{"compound": "Mg2 N2 Ni1", "space_group": "C2/m, #12", "system": "+3% biaxial strain in the (001) plane", "method": "DFT-PBEsol", "average volume per atom [Å³ per atom]": 12.2}
{"compound": "Hf2 O1 Ti2", "space_group": "P4/mmm, #123", "system": "+2% uniaxial strain along [110]", "method": "DFT-HSE06", "average volume per atom [Å³ per atom]": 16.3}